DFT results

Calculations on LiGaSe2 (Ima2) with revPBE+D3(BJ) yield a m_h* (harmonic average over directions) of 0.545 m0 and an energy per atom referenced to the R3m atomic arrangement of -37.47 meV atom⁻¹.
Calculations on ScAl7N8 (#8) with LDA (remark: doubtful) yield a m_h* (harmonic average over directions) of 0.799 m0.
Calculations on Ge8SSe7 (#8) ([010] axis strained by -2.25%, remaining dimensions unchanged) with LDA (remark: doubtful) yield a m_h* (harmonic average over directions) of 0.361 m0.
Calculations on tetragonal stannous fluoride ([001] axis strained by +4.5%, remaining dimensions unchanged) with LDA yield a m_h* (harmonic average over directions) of 1.705 m0.
Calculations on ferroelectric lithium niobate (-1.2% [0001] uniaxial strain) with GGA-PBE yield a m_h* (harmonic average over directions) of 1.991 m0, a strain-induced change in total energy of 1.032 meV atom⁻¹ and a uniaxial stress (tension positive) of -2.262 GPa.
Calculations on LuAgPF (#160) with MS2 (remark: doubtful) yield a m_h* (harmonic average over directions) of 0.285 m0.
Calculations on W4S3Se5 (#8) (+1.5% (100) biaxial strain, out-of-plane dimension fixed) with LDA yield a m_h* (harmonic average over directions) of 0.690 m0.
Calculations on HgS (P3221) with PW91 (remark: doubtful) yield a m_h* (harmonic average over directions) of 1.446 m0.
Calculations on SrZnH2F2 (#65) with GGA-PBEsol yield a m_h* (harmonic average over directions) of 0.394 m0.
Calculations on Ca2WMoO8 (#5) (-2.4% [010] uniaxial strain) with GGA-PBE (remark: doubtful) yield a m_h* (harmonic average over directions) of 3.528 m0.
Calculations on InAl4P5 (#160) with SCAN yield a m_h* (harmonic average over directions) of 0.386 m0.
Calculations on Na3PS2Se2 (P21) with GGA-PBEsol yield a m_h* (harmonic average over directions) of 0.830 m0 and an energy per atom referenced to the Fmm2 atomic arrangement of 5.280 meV atom⁻¹.
With GGA-PBE, we obtain for HfZr2SiO8 (#25) a m_h* (harmonic average over directions) of 1.291 m0.
With LDA, we obtain for a 2D form of HfZrSn2Se8 a m_h* (harmonic average over directions) of 0.257 m0.
With r²SCAN, we obtain for Pb3Ti2SnO9 (P4/mmm) (remark: doubtful) a m_h* (harmonic average over directions) of 0.510 m0.
With GFN1-xTB (tight binding), we obtain for beta-Si3N4 (P63/m) (+1% biaxial strain in the (10-10) plane) a m_h* (harmonic average over directions) of 1.694 m0, a strain-induced change in total energy of 2.417 meV atom⁻¹ and a ⟨σ_∥⟩ (tension positive) of 3.386 GPa.